{"compound": "isolated slab with 4 metal-atom layers built from bulk ferroelectric Pca21 Hf0.5Zr0.5O2 in the (001) orientation", "system": "spontaneous polarization along c, Hf and Zr on alternating atomic planes, 1 × 2 lateral cell, positive face gains and negative face loses 1 O²⁻ per 53 Å²", "method": "one-shot HSE06 on r²SCAN+rVV10 orbitals and geometries", "remark": "this method missed its lab check; it may have no barrier to the lower form; only metastable; the k-mesh can miss a band edge", "ionisation energy from the bulk band edge (polarisation's positive face) [eV]": 9.18, "ionization energy from the bulk VBM at the negative polar surface [eV]": 8.45}
{"compound": "the gas-phase reaction WCl4 → WCl3 + Cl", "method": "ωB97M(2)//PBE0-D3(BJ)", "Δ_rH(298 K) [kJ mol⁻¹]": 368.0}
{"compound": "SiC", "space_group": "P63mc", "system": "N on C's site at the single Shockley stacking fault (3,1) on (0001), 4H polytype, Zhdanov numbers counted towards the Si face, charge +1", "method": "PBEsol on rescaled r²SCAN geometries (VASP)", "remark": "not checked against measurements; uncertain by about 0.005 eV from the potential step across the fault", "segregation energy (on the site nearest the fault plane, negative if bound, from the bulk's hexagonal site, from the side of the polar fault on which the guest's energy is lower) [eV]": 0.111, "segregation energy (on the lowest site near the fault, negative if bound, from the bulk's hexagonal site, from the side of the polar fault on which the guest's energy is lower) [eV]": 0.001}
{"compound": "near-interface V_O at the 4H-SiC(11-20)/SiO2 interface", "system": "a-SiO2 side, 2.0 Å from interface 1, site with 2 Si nearest neighbors", "method": "HSE06", "remark": "one site in one model; the defect moves or rebonds away from this site", "net spin magnetic moment in charge state -2 [μ_B]": 0.00, "smallest Si-Si interatomic distance across the vacant site (charge state -2) [Å]": 2.37}